Calculated properties

## Mn2FePtZn4 (Pmmm)
r2SCAN meta-GGA results
net magnetic moment: 1.2 μB per atom

## Ni2Co3Ge2Si3 (Cmmm)
r2SCAN+rVV10 results
net magnetic moment: 0.3 μB per atom